With ωB97M-V//ωB97X-D3(BJ), we obtain for the gas-phase ligand exchange Rh(C2H4)2(acac) + Si2H6 → RhH(C2H4)2 + CH3C(O)CHC(CH3)OSiH2SiH3 (acac: acetylacetonate) (remark: not checked against measurements) an enthalpy change of the reaction at 298 K of 96.7 kJ/mol, a ΔG$_r$ at 1 bar and 100 °C of 80.2 kJ/mol, a ΔG$_r$ at 1 bar and 200 °C of 75.9 kJ/mol, a ΔG$_r$ at 1 bar and 300 °C of 71.6 kJ/mol and a ΔG$_r$ at 1 bar and 400 °C of 67.4 kJ/mol.
With PBEsol on HSE06 geometries, we obtain for the zinc–bismuth complex ($\mathrm{Zn_{Si}}$–$\mathrm{Bi_{Si}}$) in elemental silicon (Si) (charge 0, spin 1/2, about Cs symmetry, nucleus: Si with 3 Si at 2.33 to 2.34 Å and 1 Zn at 2.44 Å, with the most spin) (remark: probably depends on the cell's size) a spin-up minus spin-down electron count in the atom's Voronoi cell of 0.142 electrons.
With HSE06 + one-dimensional multiphonon theory, we obtain for nitrogen-site carbon ($\mathrm{C_{N}}$) in c-boron nitride (net spin 1 μB at charge 0 and 0 μB at charge -1) (remark: from an extrapolated curve; near or past the s-wave limit, so it only shows fast capture; such values missed their lab check badly, and real capture can be far faster) a direct multiphonon hole capture cross-section at room temperature, charge state -1 of 5.1e-13 cm², a direct multiphonon hole capture cross-section at 150 K, charge state -1 of 1e-12 cm², a direct multiphonon hole capture cross-section at 450 K, charge state -1 of 3.5e-13 cm², a C$_p$ (300 K, direct multiphonon capture, defect charge q = -1 before capture) of 5.9e-06 cm³/s and an activation energy of the hole capture cross section near 300 K for charge state -1 of -0.03 eV.
With ωB97X-D3(BJ), we obtain for the saddle point for the gas-phase WH(O)F$_3$ + BH$_3$ → WH$_2$(O)F$_2$ + BH$_2$F ligand-exchange reaction (singlet path, step 2 of 2) an imaginary-mode wavenumber (magnitude) of 81 cm-1 and a net Hirshfeld charge on the first reactant moiety of -0.10 e.
With hybrid DFT (HSE06), we obtain for the magnesium–fluorine complex ($\mathrm{Mg_{Ti}}$–$\mathrm{F_{O}}$) in anatase titanium(IV) oxide (I4$_1$/amd) (charge 0, spin 1/2, about C2v symmetry, nucleus: F with 1 Mg at 2.08 Å and 2 Ti at 2.08 Å, part of the defect, 4.25 Å from the atom with the most spin) (remark: this charge is never the stable one; in a test radical the isotropic part was over 25% off the all-electron value) a Fermi contact hyperfine constant for ¹⁹F of -0.06 MHz and a ¹⁹F dipolar hyperfine coupling T (A∥ = A$_{iso}$ + 2T) of 0.82 MHz.
With ωB97M-V/SMD//B3LYP-D4, we obtain for the third intermediate in the aqueous cleavage of the Si-N bond of Si(NH2)3-NHSiF3 (a cluster model of silicon nitride) by HF with H3O⁺ (3 further explicit waters, etchant at 1 mol/L, its parts already together, associative path; at this point: adduct) a Wiberg bond order (WBO) of the silicon–nitrogen bond to the leaving group of 0.62.
Calculations on a rearranged form of fluorinated hexagonal La2O3(0001), with F, after adsorbing 6.7 HF per nm² (1.20 nm² cell) with RPBE//r2SCAN+rVV10 (remark: a rebuilt layer, which a real surface needn't reach) yield a surface-modification-induced change in vacuum level relative to the electrostatic potential at the slab center of -0.09 eV.
With DFT (LDA), we obtain for the Ruddlesden–Popper (RP) compound Ba$_4$Hf$_3$O$_{10}$ ((001) film at +2% biaxial strain, space group Cmce, the ideal Ruddlesden-Popper cell's axes a ≤ b) (remark: the same calculation in PBEsol on the r2SCAN+rVV10 structure missed its lab check; functionals give different space groups) an ε$_∞$ along a of 4.57, an optical dielectric constant along the b axis of 4.57 and a cc component of the high-frequency dielectric tensor ε$_∞$ of 4.63.
With PBEsol ΔSCF on r2SCAN+rVV10 geometries, we obtain for a C atom (in C4H12NSi; bonded to 3 H and N; one of 2 alike) of reacted SiMe3(NMe2) (split into C4H12NSi (on Al and O) and CH3 (on Al)) on bare amorphous Al2O3 (coverage 0.90 per nm²) (remark: not checked against measurements; one small patch, and a learned potential made the glass; other products may be lower) a ΔBE(C 1s) vs. C bonded to 3 H and 1 N in Me3SiNMe2(g) of 0.50 eV.
With ωB97X-D3(BJ), we obtain for the entrance-channel complex of the gas-phase WOF$_4$ + SiH(CH$_3$)$_3$ → WH(O)F$_3$ + SiF(CH$_3$)$_3$ exchange reaction (singlet) a r_Si–F (bond formed during the reaction) of 3.15 Å and a bond order (Mayer) of the Si–F bond formed on going from reactants to products of 0.00.
Calculations on the dissociation of adsorbed BH$_2$I into adsorbed BHI and H on Mo(111) with RPBE//rev-vdW-DF2 (remark: the path may rise further; only an estimate, as no saddle converged; a reactant or product has no intact minimum; further bonds break past the saddle) yield a transition-state energy relative to the adsorbed reactant of 0.02 eV.
With transition-state theory with Eckart tunneling on PW6B95-D3(BJ)//ωB97X-D3(BJ), we obtain for the gas-phase ligand exchange CrO2Cl2 + Al(N(CH3)2)3 → CrO2(N(CH3)2)Cl + Al(N(CH3)2)2Cl (remark: not checked against measurements; part of the path wasn't followed, so the barrier may be higher; overstated, as the saddle lies below the reactants) a log10 of the high-pressure-limit rate constant (cm³ molecule⁻¹ s⁻¹) at 100 °C of -11.1, a log10 of the high-pressure-limit rate constant (cm³ molecule⁻¹ s⁻¹) at 200 °C of -12.0, a log10 of the high-pressure-limit rate constant (cm³ molecule⁻¹ s⁻¹) at 300 °C of -12.6 and a log10 of the high-pressure-limit rate constant (cm³ molecule⁻¹ s⁻¹) at 400 °C of -13.0.
With r2SCAN ΔSCF, we obtain for an O atom (of a hydroxyl; neighbours Ga at 1.88 Å (which has 4 O), Ga at 2.04 Å (3 O); H at 0.972 Å; 0.97 Å from the defect) at interstitial H (charge -1; as a hydroxyl; nearest metals Ga at 2.4 Å, Ga at 2.5 Å, In at 3.1 Å, Ga at 3.3 Å and Ga at 3.3 Å) in amorphous multicomponent oxide with In, Ga and Zn cations in a mole ratio of 1:2:1 (remark: a learned potential made the glass; metals trap two of the electrons, and in HSE06 such forms are almost never as stable as charge +1; includes a lasting rearrangement of the glass; without the cell's charged background, about 0.2 eV higher per unit of positive charge) an oxygen 1s core-level binding energy minus its mean value in the film without defects of 1.87 eV.
Calculations on Pd impurity in tungsten mononitride (WN) (Pm$\bar{3}$m) (rich limits set by the pure elements or spontaneous vacancies, ignoring other compounds) with RPBE on r2SCAN geometries (remark: not checked against measurements) yield an equilibrium activation energy for diffusion by the interstitial mechanism, relative to its most stable site (W-rich limit) of 4.57 eV and an equilibrium activation energy for diffusion by the interstitial mechanism, relative to its most stable site (N-rich limit) of 4.91 eV.
With r2SCAN+rVV10, we obtain for a cluster of 5 Bi atoms on W(110) precovered with 0.5 ML of O at threefold sites in a (2×1) pattern (lowest heaped or upright form) a shortest Bi-Bi distance in the cluster of 3.01 Å, a shortest interatomic distance to O in the surface of 2.89 Å, a Q$_{Bader}$ of the cluster of 0.42 e, a m$_s$ of the cluster (Hirshfeld, net) of 0.0 μB and a cluster–substrate binding energy excluding the relaxation of the detached cluster (positive = bound) of 6.96 eV.
With hybrid DFT (HSE06), we obtain for the sulfur–lanthanum complex ($\mathrm{S_{O}}$–$\mathrm{La_{Hf}}$) in m-hafnium(IV) oxide (charge 0, spin 1/2, on the O site with 3 Hf at a mean 2.08 Å, about C1 symmetry, nucleus: Hf with 7 O at 2.05 to 2.26 Å and 1 S at 2.74 Å, 2.74 Å from the atom with the most spin) (remark: this charge is never the stable one; the isotropic part lacks core polarization) a smallest-magnitude principal value of the ¹⁷⁷Hf hyperfine tensor of -10.3 MHz, a principal component of A(¹⁷⁷Hf) with the second-largest magnitude of -11.0 MHz and a ¹⁷⁷Hf principal hyperfine coupling constant (largest in magnitude) of -11.6 MHz.
With r2SCAN on r2SCAN+rVV10 geometries, we obtain for the reaction Si-O + NH3 → Si-NH2 + H-O of one molecule with one Si-O bond in densified a-SiO$_2$ (at one 1.65 Å bond picked for a low transition state, with the attacked Si bonded to 4 O, and the leaving O to 2 Si at an angle of 123° to the bond) (remark: barely checked against measurements; the glass is a bond-switching model; probably about 0.2 eV too low, to judge by coupled cluster on molecules) a barrier height ΔE‡ relative to the infinitely separated molecule and glass of 0.51 eV and a barrier to reaction from the molecule's energetically most favourable state beside the bond of 0.87 eV.
Calculations on a Zr atom (in C7H12NZr; bonded to H, N and 5 C, and to 2 O of the surface) of the adsorbed product of the step O-Zr(C5H5)(NMe2)2* → O-ZrH(C5H5)(NMe2)* + MeN=CH2 (earlier: ZrCp(NMe2)3 binds at O-H and loses NMe2 as HNMe2) on hydroxylated monoclinic ZrO$_2$($\bar{1}$11) surface (4.5 bridging OH/nm²) (coverage 0.75 per nm²) with PBEsol ΔSCF on r2SCAN+rVV10 geometries (remark: its lab check passed, but had no case like this; its calibration, in a metal, may not carry over; the product may have lower forms; less sure for a transition metal in a compound) yield an E$_B$(Zr 3d5/2) (adsorbate-free surface E$_{vac}$ = 0, calibrated to one experimental line) of 185.17 eV.
Calculations on CH$_2$ adsorbed on an Ir(111) slab already carrying 2.5 Me-amd per nm² (1.61 nm² cell, Me-amd: N,N'-dimethylacetamidinate) with RPBE//rev-vdW-DF2 (remark: the same calculation in rev-vdW-DF2 missed its lab check on clean surfaces; an adsorbed state may be short-lived; the clean surface's cell may differ in width) yield a change in adsorbate binding energy from the clean surface (positive = weakened, negative = strengthened) of 0.06 eV.
With hybrid DFT (HSE06), we obtain for N_O near the a-Al$_2$O$_3$/a-InGaZn$_4$O$_7$ interface (1.0 Å into the amorphous InGaZn4O7 from interface 1, at a site bonded to 1 Al + 2 Ga + 1 Zn) (remark: one site in one model; a metastable level; the glass itself may hold the carrier; includes a wider rearrangement of the stack; this method missed its lab check) a thermodynamic charge-state transition energy (+3/+2) measured from the valence band top of amorphous InGaZn$_4$O$_7$ of 0.94 eV, an E$_C$ − E$_t$ (+3/+2, a-InGaZn$_4$O$_7$) of 1.53 eV, a thermodynamic charge-state transition energy (+3/+2) measured from the valence band top of amorphous Al$_2$O$_3$ of 0.77 eV, an E$_C$ − E$_t$ (+3/+2, a-Al$_2$O$_3$) of 4.67 eV, a thermodynamic charge-state transition energy (+2/+1) measured from the valence band top of amorphous InGaZn$_4$O$_7$ of 1.54 eV and an E$_C$ − E$_t$ (+2/+1, a-InGaZn$_4$O$_7$) of 0.93 eV.
With HISS, we obtain for a V_N–H complex near the pseudomorphic Al$_{0.25}$Ga$_{0.75}$N/GaN(0001) interface (1.0 Å into the Al0.25Ga0.75N from interface 1, the Ga face, (0001), of GaN against Al0.25Ga0.75N) (remark: one site in one model; a metastable level in HSE06; the passivant doesn't stay bonded at the defect; its depth differs with its charge; the same calculation in HSE06 missed its lab check) a +4/+3 trap level above the GaN valence band edge of 1.05 eV.
Calculations on Co(CO)$_3$(NO)* ⟶ Co(CO)$_3$* + NO* on Al/Co-terminated CoAl(110) with an H areal density of 4.4 atoms per nm² (0.91 nm² cell) with optB88-vdW//rev-vdW-DF2 (remark: the same calculation in rev-vdW-DF2 missed its lab check on clean surfaces' barriers; the program warned about an electronic state) yield a transition-state energy relative to the adsorbed reactant of 0.82 eV and an apparent activation energy relative to the gas-phase reactant of -2.08 eV.
With binary-encounter-Bethe (BEB) theory on Hartree-Fock orbitals with an ωB97M-V threshold, we obtain for gaseous Rh(NH3) (name: amminerhodium) (remark: not checked against measurements) an electron-impact TICS at 50 eV of 11.0 Å², an electron-impact TICS at 70 eV of 11.3 Å², an electron-impact TICS at 100 eV of 10.9 Å², an electron-impact TICS at 200 eV of 8.77 Å², an electron-impact TICS at 500 eV of 5.23 Å² and an electron-impact TICS at 1000 eV of 3.19 Å².
Calculations on a phosphorus-on-gallium antisite defect ($\mathrm{P_{Ga}}$) in gallium monophosphide (GaP) (charge -1, spin 1/2, about C3v symmetry, nucleus: P with 3 Ga at 2.32 Å, 3.2 Å from the atom with the most spin) with PBEsol on HSE06 geometries yield a spin-up minus spin-down electron count in the atom's Voronoi cell of 0.029 electrons.
With hybrid DFT (HSE06), we obtain for oxygen vacancy in amorphous mixed In–Sn oxide, metal ratio In:Sn = 1:1 (mean over 3 sites with 1 In + 2 Sn around the O site) (remark: a learned potential made the glass; not checked against measurements; the RPA puts such levels lower in energy; some of its traps are shallow in r2SCAN, and may ionise in a larger cell) a (2+/0) transition level below the conduction band of -0.58 eV, a thermodynamic transition level ε(+2/0) measured downwards from the CBM, after any downhill hop in each charge state of -0.58 eV and an E$_C$ − ε(+2/0), both charge states at one site of -0.32 eV.
Calculations on the etch reaction MgF2(s) + Hacnac(g) → MgF(acnac)(g) + HF(g) (acnac = 4-iminopent-2-en-2-olate) of MgF$_2$ (bulk) (P42/mnm) with RPBE//r2SCAN+rVV10 (remark: only r2SCAN+rVV10 has a lab check's verdict) yield a ΔE$_{overall}$ per atom removed of 2.57 eV.
Calculations on the insertion reaction ZrCl$_4$ + GeH$_2$ → Zr(GeH$_2$Cl)Cl$_3$ in the gas phase with ωB97M-V//ωB97X-D3(BJ) (remark: this method missed its lab check on transition metals' reaction enthalpies; the bond is only partly broken in the product) yield an enthalpy change of the reaction at 298 K of -87.7 kJ/mol, a ΔG$_r$ at 1 bar and 100 °C of -34.0 kJ/mol, a ΔG$_r$ at 1 bar and 200 °C of -19.2 kJ/mol, a ΔG$_r$ at 1 bar and 300 °C of -4.6 kJ/mol and a ΔG$_r$ at 1 bar and 400 °C of 10.0 kJ/mol.
Calculations on the reaction PCl2* → PCl* + Cl* (decomposition of an adsorbed fragment; the group's Cl moves to a surface Ge atom that is two bonds from its site, and its P atom bonds to a surface Ge atom that is bonded to its site) at neighbouring atoms of two dimers in one row (Ge-PCl2 and Ge-Cl) on otherwise clean Ge(001)-2×1 (2.56 nm² cell) with rev-vdW-DF2//r2SCAN+rVV10 (remark: not checked against measurements) yield an E$_{rxn}$ of -0.29 eV.
With r2SCAN ΔSCF on r2SCAN+rVV10 geometries, we obtain for a surface Ta atom (bonded to H and 10 Ta, and to C and Si of the adsorbate; 0.2 Å above the adsorbate-free surface's top heavy atom; one of 2 alike) beside reacted SiMe3Cl (split into C3H9Si (on Ta) and Cl (on Ta)) on pristine Ta(110) (coverage 0.81 per nm²) (remark: its lab check passed, but had no case like this; other products may be lower) a BE(Ta 4f7/2) relative to the Fermi edge with single-line experimental calibration of 22.09 eV, a ΔE$_B$(Ta 4f7/2) relative to the substrate line of 0.52 eV, an initial-state Ta 4f7/2 chemical shift referenced to the substrate signal of 0.61 eV and a core-hole screening contribution to the Ta 4f7/2 BE shift relative to the substrate signal of -0.09 eV.
With DFT (LDA), we obtain for polar orthorhombic (Pca21) Hf0.5Zr0.5O2 with Al on 6.25% of the cation sites and Ta on 6.25% of the cation sites ((001) film at 0% biaxial strain, one quasi-random Hf14Zr14Al2Ta2O64 cell, single domain, axis 1 the long one and 3 along the polarization as counted from fluorite) (remark: not checked against measurements) an elastic tensor component C$_{11}$ of 381 GPa, an elastic tensor component C$_{22}$ of 397 GPa, an elastic tensor component C$_{33}$ of 391 GPa, an elastic tensor component C$_{23}$ of 137 GPa, an elastic tensor component C$_{13}$ of 119 GPa and an elastic tensor component C$_{12}$ of 151 GPa.
Calculations on Ti on In's site next to a vacancy of In in bixbyite In2O3 (Ia-3) (on the In site with 6 O neighbours at a mean 2.18 Å and the In site with 6 O neighbours at a mean 2.19 Å, net spin 1 μB at charge +1 and 0 μB at charge 0) with HISS (remark: one charge is never the lowest (negative U)) yield a ΔQ (+1/0) of 3.46 amu^½ Å and a largest shift in atomic position between the relaxed +1 and 0 charge states of 0.14 Å.
With PBEsol on rescaled r2SCAN geometries, we obtain for the bound N–vacancy pair, with the vacancy on the Mo site, in trimolybdenum silicide (Mo$_3$Si) (Pm$\bar{3}$n) (N next to 1 Si and 3 Mo, including the vacancy's formation, N taken from NH3 with release of H2, removed Mo referred to the pure element) (remark: not checked against measurements) a solution energy E$_{sol}$ excluding zero-point energy of 3.92 eV and a zero-point-corrected dissolution energy (zero-point term from r²SCAN) of 3.49 eV.